DFT results

With DFT (r2SCAN), we obtain for a Mn-for-Ir substitution (Mn_Ir) in LaIrNi2 (space group R3m) (1 in every 8 substituted) a substitutional energy of 0.91 eV. With DFT-PBEsol, we obtain for Sc substituting for Ti in A15 Ti3Ir (space group Pm-3n) (1 in 24) a substitutional energy of 0.70 eV. With hybrid DFT (HSE06), we obtain for an Al-for-Ge substitution (Al_Ge) (site 1 of 2) in LaGe2TaO8 (space group I-4) (1 in every 4 substituted) (remark: doubtful: it includes the strain energy of another functional's geometry) a substitutional energy of -0.77 eV. Calculations on an As-for-In substitution (As_In) in L12 Ag3In (1 in every 8 substituted) with r2SCAN+rVV10+SOC (remark: doubtful: it includes the strain energy of another functional's geometry) yield a substitutional energy of 0.63 eV. With BEEF-vdW, we obtain for a Cd-for-Mg substitution (Cd_Mg) (site 1 of 4) in Mg9In2Sn (space group P4/mmm) (1 in every 36 substituted) a substitutional energy of 0.11 eV. Calculations on Pb substituting for Zr (15-fold site) in Zr3AlS (space group Cmcm) (1 in 18) with DFT-PBEsol yield a substitutional energy of 2.16 eV. Calculations on Ta substituting for Ti (next to 6 Ge, 4 Si, 2 Ti and 2 W) in Ti3WGe4Si4 (space group P2) (1 in 6) with hybrid DFT (HSE06) yield a substitutional energy of 0.64 eV. With DFT-PBEsol, we obtain for Br substituting for B in alpha-MoB2 (space group P6/mmm) (1 in 16) a substitutional energy of 6.23 eV. Calculations on a Fe-for-Co substitution (Fe_Co) in VCoPtPd (space group I-4m2) (1 in every 8 substituted) with PET-OMat-S (machine-learned potential) yield a substitutional energy of -0.04 eV. Calculations on Ga substituting for As in La2Ir4AsP3 (space group P-4m2) (1 in 4) with PET-OMAD-S (machine-learned potential) yield a substitutional energy of -0.14 eV. With TM, we obtain for a Cu-for-Pd substitution (Cu_Pd) (site 3 of 4) in Pd9NiIn2 (space group P4/mmm) (1 in every 18 substituted) (remark: doubtful: it includes the strain energy of another functional's geometry) a substitutional energy of 0.25 eV. Calculations on a Cl-for-O substitution (Cl_O) (site 3 of 3) in KBa3Nb4O12 (space group P4/mmm) (1 in every 24 substituted) with WC (remark: doubtful: it includes the strain energy of another functional's geometry) yield a substitutional energy of 4.32 eV. Calculations on an O-for-C substitution (O_C) (next to 2 Hf and 4 Zr) in HfZr6C2N5 (space group Imm2) (1 in every 4 substituted) with BEEF-vdW (remark: doubtful: it includes the strain energy of another functional's geometry) yield a substitutional energy of -2.95 eV. Calculations on a Sn-for-Si substitution (Sn_Si) in CoNi3Si8 (space group Fmmm) (1 in every 16 substituted) with DFT (r2SCAN) yield a substitutional energy of 1.61 eV. Calculations on a Bi-for-Te substitution (Bi_Te) (site 1 of 3) in Ag2SnTe3 (space group Fdd2) (1 in every 12 substituted) with TM (remark: doubtful: it includes the strain energy of another functional's geometry) yield a substitutional energy of 0.65 eV. Calculations on a Ru-for-Ir substitution (Ru_Ir) in HfIrAl2 (space group Cmcm) (1 in every 8 substituted) with hybrid DFT (HSE06) yield a substitutional energy of 1.21 eV. Calculations on a Bi-for-Zr substitution (Bi_Zr) in ZrPdSi (space group Pnma) (1 in every 8 substituted) with hybrid DFT (HSE06) yield a substitutional energy of 4.25 eV. Calculations on an In-for-Ti substitution (In_Ti) in C15 TiCo2 (1 in every 8 substituted) with SCAN+rVV10 yield a substitutional energy of 1.26 eV. With DFT-PBEsol, we obtain for Zr substituting for Ba in Ba4BiSe2 (space group I41/amd) (1 in 16) a substitutional energy of 2.79 eV. Calculations on Si substituting for P (site 2 of 2) in Al3NPAs (space group P1) (1 in 8) with hybrid DFT (HSE06) (remark: doubtful: it includes the strain energy of another functional's geometry) yield a substitutional energy of 2.67 eV. With DFT (r2SCAN), we obtain for Al substituting for Ga in Y2GaTe (space group C2/c) (1 in 10) a substitutional energy of 0.49 eV. With DFT (r2SCAN), we obtain for a Pb-for-Sb substitution (Pb_Sb) in Y8Sb3PTe4 (space group R-3m) (1 in every 6 substituted) a substitutional energy of 1.20 eV. With DFT (LDA), we obtain for an Ag-for-Mg substitution (Ag_Mg) (site 1 of 3) in K2Mg3SiP4 (space group C2) (1 in every 9 substituted) (remark: doubtful: it includes the strain energy of another functional's geometry) a substitutional energy of 1.72 eV. Calculations on a Zn-for-Ag substitution (Zn_Ag) (next to 9 Ag and 1 Sc) in ScAg5 (space group P4/mmm) (1 in every 20 substituted) with MS-PBEl (remark: doubtful: it includes the strain energy of another functional's geometry) yield a substitutional energy of -0.12 eV. With DFT (LDA), we obtain for a Te-for-S substitution (Te_S) in CdI2-type silicon(IV) sulfide (1 in every 48 substituted) (remark: doubtful: it includes the strain energy of another functional's geometry) a substitutional energy of 1.86 eV. With DFT-PBEsol, we obtain for a N-for-As substitution (N_As) (next to 2 B) in In2GaBAs4 (space group Pmm2) (1 in every 16 substituted) a substitutional energy of -0.19 eV. With DFT (r2SCAN), we obtain for Ti substituting for Ge in A15 Nb3Ge (space group Pm-3n) (1 in 8) a substitutional energy of 0.67 eV. With DFT (LDA), we obtain for a P-for-Se substitution (P_Se) (site 5 of 5) in In3Ga5Se5S3 (space group P3m1) (1 in every 15 substituted) (remark: doubtful: it includes the strain energy of another functional's geometry) a substitutional energy of 1.84 eV. With hybrid DFT (HSE06), we obtain for an Ag-for-Ni substitution (Ag_Ni) (site 3 of 3) in Ca2IrNi4Sb3 (space group C222) (1 in every 12 substituted) (remark: doubtful: it includes the strain energy of another functional's geometry) a substitutional energy of 0.68 eV. Calculations on Li substituting for Mg in SrMg4Y3 (space group P4/mmm) (1 in 16) with WC (remark: doubtful: it includes the strain energy of another functional's geometry) yield a substitutional energy of 0.40 eV. With PET-OMat-S (machine-learned potential), we obtain for a Cl-for-S substitution (Cl_S) (next to 3 Mo) in NbMo3S4Se4 (space group Pmm2) (1 in every 16 substituted) (remark: doubtful: it includes the strain energy of another functional's geometry) a substitutional energy of 0.40 eV. With DFT (r2SCAN), we obtain for an Ir-for-Ru substitution (Ir_Ru) in Ca2La2Ru (space group P2/m) (1 in every 6 substituted) a substitutional energy of -1.07 eV.